Compound & Space group & Method & Result \\
\hline
monoclinic TiTl₄S₄ & P2₁/c, No. 14 & r2SCAN+SOC & VB spin splitting 0.00 meV; k-linear spin-splitting coefficient of the valence band 0.00 eV Å; conduction band spin-splitting energy 0.00 meV; CB spin-splitting coefficient α 0.00 eV Å \\
triclinic C₆H₂₀N₄Si & P1̄, No. 2 & r2SCAN+SOC & VB spin splitting 0.00 meV; k-linear spin-splitting coefficient of the valence band 0.00 eV Å; conduction band spin-splitting energy 0.00 meV; CB spin-splitting coefficient α 0.00 eV Å \\
monoclinic C₁₀H₂₀I₂N₂O₂Si₂ & P2₁/c, No. 14 & r2SCAN+SOC & VB spin splitting 0.00 meV; k-linear spin-splitting coefficient of the valence band 0.00 eV Å; conduction band spin-splitting energy 0.00 meV; CB spin-splitting coefficient α 0.00 eV Å \\
monoclinic ZrLi₂K₂S₄ & C2/m, No. 12 & r2SCAN+SOC & VB spin splitting 0.00 meV; k-linear spin-splitting coefficient of the valence band 0.00 eV Å; conduction band spin-splitting energy 0.00 meV; CB spin-splitting coefficient α 0.00 eV Å \\
triclinic KHTeO₃ & P1̄, No. 2 & r2SCAN+SOC & VB spin splitting 0.00 meV; k-linear spin-splitting coefficient of the valence band 0.00 eV Å; conduction band spin-splitting energy 0.00 meV; CB spin-splitting coefficient α 0.00 eV Å \\
LaBi3O4Br4 & Amm2 & r2SCAN+SOC & VB spin splitting 37 meV; k-linear spin-splitting coefficient of the valence band 0.29 eV Å; conduction band spin-splitting energy 34 meV; CB spin-splitting coefficient α 0.66 eV Å \\
tetragonal V₂SrF₁₂ & P4̄m2, No. 115 & r2SCAN+SOC & VB spin splitting 0.00 meV; conduction band spin-splitting energy 0.00 meV \\
Ba2LuBiO6 & R-3 & r2SCAN+SOC & VB spin splitting 0.00 meV; k-linear spin-splitting coefficient of the valence band 0.00 eV Å; conduction band spin-splitting energy 0.00 meV; CB spin-splitting coefficient α 0.00 eV Å \\
monoclinic TcAcBaN₄ & P2₁/m, No. 11 & r2SCAN+SOC & VB spin splitting 0.00 meV; k-linear spin-splitting coefficient of the valence band 0.00 eV Å; conduction band spin-splitting energy 0.00 meV; CB spin-splitting coefficient α 0.00 eV Å \\
tetragonal GaCd₂NaS₄ & I4̄2m, No. 121 & r2SCAN+SOC & VB spin splitting 0.00 meV; conduction band spin-splitting energy 0.00 meV \\
rhombohedral ThBa₂P₂N₆ & R3̄m, No. 166 & r2SCAN+SOC & VB spin splitting 0.00 meV; k-linear spin-splitting coefficient of the valence band 0.00 eV Å; conduction band spin-splitting energy 0.00 meV; CB spin-splitting coefficient α 0.00 eV Å \\
orthorhombic PtPbO₂ & Imma, No. 74 & r2SCAN+SOC & VB spin splitting 0.00 meV; k-linear spin-splitting coefficient of the valence band 0.00 eV Å; conduction band spin-splitting energy 0.00 meV; CB spin-splitting coefficient α 0.00 eV Å \\